Calculated properties

With r²SCAN+rVV10, we obtain for C12H7N3OS (Cc) a principal EFG component V$_{zz}$ at the O site of -14.7 ×10²¹ V/m², an O quadrupolar asymmetry parameter η$_Q$ of 0.04, an O NQCC (absolute value) of 9.12 MHz, an O NQR frequency ν$_{NQR}$ (highest line) of 2.73 MHz, a principal EFG component V$_{zz}$ at the S site of -22.5 ×10²¹ V/m² and a S quadrupolar asymmetry parameter η$_Q$ of 0.82. With r2SCAN, we obtain for monoclinic MnZrS$_3$ (P2$_1$/m) a closest Mn–S contact distance of 2.47 Å and a closest Zr–S contact distance of 2.62 Å. With r²SCAN+rVV10, we obtain for rhombohedral Rb$_3$Ce$_3$CrSe$_8$ (R-3m) a μ_0M_s of 0.12 T and a spin polarization P at the Fermi energy of 100 %. With r2SCAN, we obtain for tetragonal Ba$_2$Ir$_3$PtSb$_4$ (P-4m2) a Ba 5d contribution to N(E$_F$) in states per eV per Ba atom of 0.41, an Ir 5d contribution to N(E$_F$) in states per eV per Ir atom of 0.60, a Pt 5d contribution to N(E$_F$) in states per eV per Pt atom of 0.41, a Sb 5s contribution to N(E$_F$) in states per eV per Sb atom of 0.031 and a Sb 5p contribution to N(E$_F$) in states per eV per Sb atom of 0.38.